Simulation summary

Calculations on the AgTa$_3$O$_8$ (011) surface (Ibam) with HSE06, as a correction to r2SCAN (remark: about 1.1 eV less on a face of like energy) yield an electron affinity by HSE06 of 4.43 eV and an ionisation energy by HSE06 of 8.15 eV.
With HSE06, as a correction to r2SCAN, we obtain for the ZrSnO$_4$ (100) surface (Cmmm) an electron affinity by HSE06 of 4.65 eV and an ionisation energy by HSE06 of 8.54 eV.